beta′-As2Te3 (P21/m), start: r²SCAN / GW (G0W0@r²SCAN) / theoretical band gap 0.58 eV [lab value: As2Te3 (amorphous): optical gap 0.83 eV (300 K, liquid quenched)]
La(HCO2)3 (R3m) / HSE06 / theoretical band gap 6.08 eV
ordered In0.125Al0.875N (Cm) / HSE06 / theoretical band gap 4.56 eV
La8Sc7IrO24 (P-1) / HSE06 / theoretical band gap 4.09 eV
CrMnCoSi (F-43m) / r²SCAN / theoretical band gap 0.00 eV
ScInS3 (Cmc2_1) / HSE06 / theoretical band gap 2.67 eV
NaSr5Tl6 (Immm) / r²SCAN / theoretical band gap 0.00 eV
CuMg2AlSe4 (I-4) / HSE06 / theoretical band gap 2.68 eV
Na2In2SiS6 (Cc) / DD-r²SCANH with spin-orbit coupling / theoretical band gap 4.36 eV [lab value: band gap 3.27 eV (monoclinic)]
Zn2GeON2 (P6_3mc) / HSE06 / theoretical band gap 3.01 eV
AuAl31Bi16Sb16 (C2) / HSE06 / theoretical band gap 0.00 eV
spinel Li2ZnCl4 / DD-r²SCANH with spin-orbit coupling / theoretical band gap 7.61 eV
Cr3Ir7 (Amm2) / r²SCAN / theoretical band gap 0.00 eV
olivine-type Mg2SiSe4, start: r²SCAN / GW (G0W0@r²SCAN) / theoretical band gap 3.85 eV
La6Ir3Cd (P21/m) / r²SCAN+rVV10 / theoretical band gap 0.00 eV
BaZr(AsO4)2 (C2/m) / DD-r²SCANH with spin-orbit coupling / theoretical band gap 7.77 eV
TaON (I41md) / HSE06 / theoretical band gap 2.63 eV [lab value: TaON (P21/c): band gap 2.5 eV]
rhombohedral C60 polymer (C) (R-3m) / evGW0 / theoretical band gap 1.84 eV [lab value: C (diamond): band gap 5.5 eV (indirect, CVD diamond, EELS)]
K2PbO3 (P63/mcm) / HSE06 / theoretical band gap 2.42 eV
Dy4Te3S4 (C2/m) / HSE06 (remark: 4f levels left out) / theoretical band gap 2.10 eV
Bi2Se2S (Pnma) / HSE06+D3 / theoretical band gap 1.39 eV
Li2RhGa (F-43m) / PBEsol / theoretical band gap 0.00 eV
Zn2AlO2N (Cmc2_1) / an optimally tuned hybrid with spin-orbit coupling / theoretical band gap 4.07 eV
ordered MgSn0.9375Si0.0625O3 (R3) / r²SCANh / theoretical band gap 4.43 eV
BaSnO2 (P2_1/c) / DD-r²SCANH with spin-orbit coupling / theoretical band gap 2.81 eV
CaTeO4 (Pbcn) / r²SCAN+rVV10 / theoretical band gap 3.24 eV
Sn2As2Te5 (P-3m1) / HSE06 / theoretical band gap 0.31 eV
Hg2Sb3Cl (C2/c) / DD-r²SCANH with spin-orbit coupling / theoretical band gap 1.08 eV
RuPb (P2_13) / HSE06 / theoretical band gap 0.30 eV
Tl8TeS7O24F8 (Cm) / HSE06 / theoretical band gap 4.16 eV
Ba2Bi (I4/mmm) / r²SCAN / theoretical band gap 0.00 eV
α-quartz-type GaAsO4 (P3_121) / DD-r²SCANH with spin-orbit coupling / theoretical band gap 7.41 eV